Computed values

GGA-PBE run on lead fluoride (PbF₂) (space group Fm-3m, cubic), (111) slab, 6.8 Å thick layer (remark: doubtful: it includes the strain energy of another functional's geometry) finished: surface formation energy = 0.15 J m-2
PET-MAD-S 1.6 (machine-learned potential) run on NbW intermetallic (space group Cmmm, orthorhombic), (010) slab, 4.5 Å thick layer finished: surface formation energy = 2.84 J m-2
r2SCAN+rVV10 run on NbWMo₂ intermetallic (space group Cmm2, orthorhombic), (010) slab, 6.8 Å thick layer finished: surface formation energy = 3.41 J m-2
MACE-MPA-0 (machine-learned potential) run on magnesium zinc oxide (MgZn₅O₆) (space group C2, monoclinic), (100) slab, 14.5 Å thick layer finished: surface formation energy = 0.95 J m-2
SevenNet-0 (machine-learned potential) run on vanadium niobium oxide (VNbO₄) (space group P2₁/c, monoclinic), (010) slab, 9.4 Å thick layer finished: surface formation energy = 0.81 J m-2
GGA-PBEsol run on Ge2STe (space group R3m), (11-20) surface, 10.0 Å film finished: surface formation energy = 0.34 J m-2
LDA run on lanthanum nickel silicide (LaNiSi) (space group I4₁md, tetragonal), (110) slab, 7.3 Å thick layer finished: surface formation energy = 1.38 J m-2
WC run on w-BN (space group P63mc), (11-20) surface, 6.4 Å film (remark: doubtful: it includes the strain energy of another functional's geometry) finished: surface formation energy = 2.83 J m-2
GGA-PBEsol run on VMo2GeSi5 (space group Cm), (010) surface, 6.8 Å film finished: surface formation energy = 2.26 J m-2
GGA-PBEsol run on (001) TiGeSi surface (space group C2/c, monoclinic), 10.9 Å thick layer (remark: doubtful: it includes the strain energy of another functional's geometry) finished: surface formation energy = 1.95 J m-2
PET-MAD-S 1.6+D3(BJ) (machine-learned potential) run on (11-20) AlBN₂ surface (space group P3m1, trigonal), 7.1 Å thick layer finished: surface formation energy = 1.36 J m-2
GGA-PBE run on (100) Mo₂Ti₂CN surface (space group I-4m2, tetragonal), 4.2 Å thick layer finished: surface formation energy = 1.80 J m-2